Computed values

| formula | symmetry | case | method | result |
|---|---|---|---|---|
| Ba<sub>2</sub>IrNiZn<sub>6</sub> | R-3m, #166 | (11-20) facet, 9.9 Å slab | HSE06 | electronic DOS in a window of about ±0.2 eV centered on the Fermi energy 0.360 states/eV per atom |
| Ir<sub>2</sub>Nb | I4<sub>1</sub>/amd, #141 | (0 0 1) facet, 18.0 Å slab | r²SCAN | electronic DOS in a window of about ±0.2 eV centered on the Fermi energy 0.572 states/eV per atom |
| Nb<sub>4</sub>Ta<sub>3</sub> | I4/mmm, #139 | - | HSE12s | electronic DOS in a window of about ±0.2 eV centered on the Fermi energy 1.250 states/eV per atom |
| Rh<sub>3</sub>Ta | P6<sub>3</sub>/mmc, #194 | (0001) facet, 19.9 Å slab | HSE06 | electronic DOS in a window of about ±0.2 eV centered on the Fermi energy 0.498 states/eV per atom |
| Se<sub>2</sub>Zr | P-6m2, #187 | freestanding sheet, 3L | LDA | electronic DOS in a window of about ±0.2 eV centered on the Fermi energy 0.375 states/eV per atom |
| CoNiSi<sub>4</sub> | Pmmn, #59 | (1 0 0) facet, 3.8 Å slab | r²SCAN | electronic DOS in a window of about ±0.2 eV centered on the Fermi energy 0.385 states/eV per atom |
| Al<sub>3</sub>Pt | Pnma, #62 | (1 0 0) facet, 3.4 Å slab | HSE06 | electronic DOS in a window of about ±0.2 eV centered on the Fermi energy 0.378 states/eV per atom |
| In<sub>3</sub>Pt<sub>2</sub>Y<sub>2</sub> | C2/m, #12 | (0 0 1) facet, 6.8 Å slab | r²SCAN | electronic DOS in a window of about ±0.2 eV centered on the Fermi energy 0.604 states/eV per atom |
| Hf2SiAsTe2 | P-4m2 | sheet, 1 layer | r2SCAN+D3(BJ) | electronic DOS in a window of about ±0.2 eV centered on the Fermi energy 0.206 states/eV per atom |
| AuMgSb | F-43m, #216 | (1 1 0) facet, 13.7 Å slab | HSE06 | electronic DOS in a window of about ±0.2 eV centered on the Fermi energy 0.118 states/eV per atom |
| Hf2AlSi2 | Immm | (100) surface, 7.7 Å film | PBEsol | electronic DOS in a window of about ±0.2 eV centered on the Fermi energy 0.596 states/eV per atom |
| C<sub>2</sub>InNb<sub>4</sub>P | P-6m2, #187 | (11-20) facet, 4.8 Å slab | r2SCAN+SOC | electronic DOS in a window of about ±0.2 eV centered on the Fermi energy 0.601 states/eV per atom |
| AgGe<sub>2</sub>Hf | P4/nmm, #129 | (1 0 1) facet, 10.7 Å slab | HISS | electronic DOS in a window of about ±0.2 eV centered on the Fermi energy 0.452 states/eV per atom |
| Au<sub>4</sub>MgYZn<sub>2</sub> | - | (11-20) thin film, thickness ≈ 9 Å, Cu substituted for the outermost Au | PBEsol | electronic DOS in a window of about ±0.2 eV centered on the Fermi energy 0.429 states/eV per atom |
| CuNb<sub>2</sub> | - | (101) thin film, thickness ≈ 8 Å, Ni substituted for the outermost Cu | PBEsol | electronic DOS in a window of about ±0.2 eV centered on the Fermi energy 1.120 states/eV per atom |
| SnZr<sub>2</sub> | P4/nmm, #129 | (1 0 0) facet, 10.2 Å slab | WC | electronic DOS in a window of about ±0.2 eV centered on the Fermi energy 1.272 states/eV per atom |
| GeSi<sub>5</sub>VW<sub>2</sub> | Fmm2, #42 | (0 1 0) facet, 13.6 Å slab | HSE06 | electronic DOS in a window of about ±0.2 eV centered on the Fermi energy 0.348 states/eV per atom |
| SbSeU | P4/nmm, #129 | (1 0 0) facet, 8.2 Å slab | PBEsol | electronic DOS in a window of about ±0.2 eV centered on the Fermi energy 2.389 states/eV per atom; spin polarization near the Fermi level 82.14 % |
| RhSb<sub>2</sub>Sr<sub>6</sub> | - | (10-10) thin film, approximately 8 Å thick, indexed in the unit cell of the ordered structure | PBEsol+D3(BJ)-ATM | electronic DOS in a window of about ±0.2 eV centered on the Fermi energy 0.545 states/eV per atom |
| La4RuIr | Cmmm | (100) surface, 14.1 Å film | r²SCAN | electronic DOS in a window of about ±0.2 eV centered on the Fermi energy 0.640 states/eV per atom |
| NbCoAl | Pnma | (010) surface, 3.9 Å film | PBEsol | electronic DOS in a window of about ±0.2 eV centered on the Fermi energy 0.886 states/eV per atom |
| CuGeTi | P6<sub>3</sub>mc, #186 | (11-20) facet, 4.1 Å slab | PBEsol | electronic DOS in a window of about ±0.2 eV centered on the Fermi energy 0.995 states/eV per atom |
| AuSb<sub>2</sub>Sn | I-42d, #122 | (1 1 0) facet, 4.5 Å slab | TASK | electronic DOS in a window of about ±0.2 eV centered on the Fermi energy 0.550 states/eV per atom |
| Co<sub>2</sub>Ni<sub>5</sub>Pd<sub>2</sub> | C2/m, #12 | (1 0 0) facet, 5.1 Å slab | r²SCAN | electronic DOS in a window of about ±0.2 eV centered on the Fermi energy 0.888 states/eV per atom; spin polarization near the Fermi level -68.91 %; maximum local spin moment 2.233 μ_B |